Simulation summary

Calculations on Si solute at the fcc Al Σ5 (001) twist grain boundary (one solute atom per 0.80 nm²) with r²SCAN (remark: not checked against measurements) yield a ΔE$_{seg}$,FS from substitutional bulk Al, minimum-energy site on either fracture surface, negative if bound of -0.37 eV.